Computed values

the trigonal InGaP2 (11-20) surface (space group P3m1) (6.0 Å thick film) was studied in r2SCAN, where its electron affinity (EA) equals 4.38 eV. trigonal Sn2Ge3Si3 (space group P3m1) was studied in GFN1-xTB (tight binding), where its second-order elastic constant C44 equals 19.97 GPa, its ν (Hill average) equals 0.344 and its H_V (empirical estimate) equals 3.556 GPa. A sheet of WMoSe4 (space group Pmma) (1 layer) was studied in HSE06@PBE, where its ionization energy equals 5.32 eV. A sheet of SnPbPt2S3Se5 was studied in PBE, where its average nearest-neighbor distance ⟨d_NN⟩ equals 2.523 Å, its geometric thickness (center to center of the outermost atoms) equals 3.384 Å, its lattice parameter a equals 3.778 Å, its b equals 13.05 Å, its avg. distance from Sn to its 6 NNs equals 2.695 Å and its avg. distance from Pb to its 6 NNs equals 2.772 Å. Within LDA, the fcc La (001) surface (space group Fm-3m) (7.7 Å thick film) is found to have a WF of 2.99 eV. Measurements on La (P63/mmc) find a work function of 3.3 eV (thermal work function). A neutral Si vacancy (site 2 of 2) in orthorhombic CoNiSi2 (space group Pmn2_1) (biaxially strained by -1.5% in the (100) plane (ordered-cell indices), supercell of 32 atoms, chemical potentials of the pure elements) was studied in MACE-MPA-0 (machine-learned potential), where its formation energy equals 2.80 eV. Within PBE, neutral antisite In on the As sublattice (site 3 of 4) in trigonal In2GaSbAs2 (space group P3m1) (48-atom simulation cell) (remark: doubtful: the moment doesn't fit the electron count, so bands are partly filled on this k-mesh) is found to have a total spin moment m_s of the cell of 1.264 Bohr magnetons and a maximum local spin moment of 0.079 Bohr magnetons. Within vdW-DF, the monoclinic SiGeO4 (100) surface (space group P2_1) (4.4 Å thick film) (remark: doubtful: it includes the strain energy of another functional's geometry) is found to have an E_surf of 0.61 J/m^2. Cu2AlGaS4 (space group I-4) was studied in r²SCAN+D3(BJ) (remark: doubtful: it includes the strain energy of another functional's geometry), where its energy of mixing ΔE_mix (reference states: CuGaS2 and CuAlS2, both in space group I-42d) equals 1.196 meV atom⁻¹. Within PET-OMat-S (machine-learned potential), Zn substituting for As in Au3AsS3 (space group R3c) (1 in 4) is found to have a substitutional energy of -0.18 eV. cubic Cs2MnHgF6 (space group Fm-3m) was studied in r2SCAN, where its maximum local spin moment equals 2.887 Bohr magnetons. Within LAK, GeSb2Se4 (space group R3m) is found to have a hole effective mass (harmonic mean over directions) of 0.616 m_0. Within vdW-DF2, In replacing Zn (next to 4 S) in tetragonal Zn2SSe (space group P-4m2) (on 1 of 16 sublattice sites) (remark: doubtful: it includes the strain energy of another functional's geometry) is found to have a substitutional energy of 1.39 eV. Within PBE, the (11-20) surface of NaBiS2 (space group R-3m) (8.1 Å film) is found to have an electron affinity (EA) of 2.97 eV. the monoclinic HfTiS4 (010) surface (space group Pc) (17.9 Å thick film) was studied in PBEsol, where its theoretical electronic band gap equals 0.45 eV. Within PET-OMat-S (machine-learned potential), a neutral S-on-Se antisite (site 1 of 2) in Pb4SSe3 (space group Pmmm) (32-atom cell, from the pure elements) is found to have a formation energy of 0.04 eV.